DFT results

When Tl2Hg2Sr (I4/mmm) is calculated with DFT (r2SCAN), the net spin moment is 0.00 μ_B/atom.
We ran rev-vdW-DF2 on Cs2AuCl6 (Cmmm) and found that its net spin moment is 0.00 μ_B/atom.
We ran DFT (r2SCAN) on PdIrB (Fdd2) and found that its net spin moment is 0.00 μ_B/atom.
When RbHI2 (C2/m) is calculated with r2SCAN+rVV10, the net spin moment is 0.00 μ_B/atom.
When AgTeS (P2_13) is calculated with DFT (r2SCAN), the net spin moment is 0.00 μ_B/atom.
We ran DFT (r2SCAN) on TcGe (P2_13) and found that its net spin moment is 0.00 μ_B/atom.
When ZnPdNa2H6 (Fm-3m) is calculated with DFT-PBEsol, the net spin moment is 0.00 μ_B/atom.
When Pt6TiHf (P4/mmm) is calculated with DFT (r2SCAN), the net spin moment is 0.00 μ_B/atom.
We ran r2SCAN+rVV10 on NaPb2BiTe4 (P1) and found that its net spin moment is 0.00 μ_B/atom.
We ran r2SCAN+rVV10 on Bi2GeTe4 (R3m) and found that its net spin moment is 0.00 μ_B/atom.
We ran DFT (r2SCAN) on rhombohedral cesium germanium chloride (R3m) and found that its net spin moment is 0.00 μ_B/atom.
When TaZn4Li3Se8 (P-4) is calculated with DFT (r2SCAN), the net spin moment is 0.00 μ_B/atom.
We ran r2SCAN+rVV10 on AlBaI7 (P-42_1m) and found that its net spin moment is 0.00 μ_B/atom.
When CdLi2F4 (C2/m) is calculated with rev-vdW-DF2, the net spin moment is 0.00 μ_B/atom.
We ran r2SCAN+rVV10 on tantalum pentoxide (C2/m) and found that its net spin moment is 0.00 μ_B/atom.
When V2Re2OsSi (Cmmm) is calculated with DFT (r2SCAN), the net spin moment is 0.00 μ_B/atom.
We ran r2SCAN+rVV10 on Cd2SeCl2 (P-3m1) and found that its net spin moment is 0.00 μ_B/atom.
When BeCl2O4 (C2) is calculated with DFT (r2SCAN), the net spin moment is 0.00 μ_B/atom.
When CoNiBe2 (Fm-3m) is calculated with DFT (r2SCAN), the net spin moment is 0.00 μ_B/atom.
When MS2-lithium monoboride (P6_3/mmc) is calculated with DFT-PBE, the net spin moment is 0.00 μ_B/atom.
We ran DFT (r2SCAN) on Li4Pd2SiAs (P-4m2) and found that its net spin moment is 0.00 μ_B/atom.
When Sn2CuNb4B (I4/mcm) is calculated with DFT-PBEsol, the net spin moment is 0.00 μ_B/atom.
When sodium orthoniobate (Pmn2_1) is calculated with DFT (r2SCAN), the net spin moment is 0.00 μ_B/atom.
We ran DFT (r2SCAN) on Mg3GaSb3 (P2/m) and found that its net spin moment is 0.00 μ_B/atom.
When Al3GaNi3Si2 (I-4m2) is calculated with DFT-PBE, the net spin moment is 0.00 μ_B/atom.
When SnLiF3 (R3m) is calculated with DFT (r2SCAN), the net spin moment is 0.00 μ_B/atom.
We ran r2SCAN+rVV10 on AlOs2Si2 (P-3m1) and found that its net spin moment is 0.00 μ_B/atom.
When AlCu2LiP2 (P-3m1) is calculated with DFT (r2SCAN), the net spin moment is 0.00 μ_B/atom.
We ran r2SCAN+rVV10 on MgBi2Te4 (R-3m) and found that its net spin moment is 0.00 μ_B/atom.
When CaGe3Te4 (R3m) is calculated with r2SCAN+rVV10, the net spin moment is 0.00 μ_B/atom.
When LuNa2RbF6 (P4_2/n) is calculated with DFT (r2SCAN), the net spin moment is 0.00 μ_B/atom.
When RhMg2Ca (Cmcm) is calculated with DFT (r2SCAN), the net spin moment is 0.00 μ_B/atom.